Computed values

r2SCAN+rVV10 run on bare Ru(0001), reaction HfCp(NMe2)3 → Hf(C5H5)(NMe2)2* + NMe2* (HfCp(NMe2)3 = (cyclopentadienyl)tris(dimethylamido)hafnium) at a full inhibitor layer of ethanol (bound by EtOH → C2H5O* + ½ H2; 5.7 per nm²), less one molecule per cell,, 1.57 nm² cell (remark: an unconfirmed saddle; the inhibitors move aside, over an unknown barrier) finished: d(Hf–N) of the reacting pair at the TS = 2.40 Å, d(N–Ru) of the reacting pair at the TS = 3.05 Å
r2SCAN+rVV10 run on amorphous Si3N4 with 4.3 NH2 and 4.3 NH per nm², reaction [C2H2N3]* + Hf(NMe2)4 → NMe2* + [C2H2N3]Hf(NMe2)3 (Hf(NMe2)4 = tetrakis(dimethylamido)hafnium) at a full inhibitor layer of 1,2,4-triazole (bound by triazole + NH2* → C2H2N3* + NH3; 3.4 per nm²), 1.16 nm² cell (remark: one patch of a glass that a learned potential made; the slab has a lower form) finished: shorter reacting Hf-N distance at the transition state = 2.43 Å, longer reacting Hf–N bond distance at the saddle point = 2.58 Å, shorter reacting N-Si distance at the transition state = 1.89 Å, longer reacting N–Si bond distance at the saddle point = 2.35 Å
r2SCAN+rVV10 run on W (110), bare, reaction Hf(NMe2)4 → Hf(NMe2)3* + NMe2* (Hf(NMe2)4 = tetrakis(dimethylamido)hafnium) at a full inhibitor layer of butanethiol (bound by BuSH → C4H9* + S* + ½ H2; 2.7 per nm²), less one molecule per cell,, A = 1.48 nm² per cell finished: d(Hf–N) of the reacting pair at the TS = 2.91 Å, d(N–W) of the reacting pair at the TS = 2.09 Å